Simulation summary

## pristine W(110) compared to a-SiO2 with a surface OH density of 4.1 per nm², initial uptake of tetrakis(ethylmethylamido)hafnium with no inhibitor, partial pressure of the precursor: 10 Pa
transition-state theory on rev-vdW-DF2//r2SCAN+rVV10 (no better than guessing on published processes) results
remark: this method missed its lab check on sticking probabilities; first steps on ideal surfaces, not a film's selectivity; one patch of a glass that a learned potential made; the slab has a lower form; this approach missed its lab check on selectivity; uptake on SiO2 may be too high; uptake on W(110) may be too high
decadic logarithm of the uptake rate ratio r(W(110))/r(SiO2) at 150 °C: 0.0
decadic logarithm of the uptake rate ratio r(W(110))/r(SiO2) at 250 °C: 0.0
decadic logarithm of the uptake rate ratio r(W(110))/r(SiO2) at 350 °C: 0.0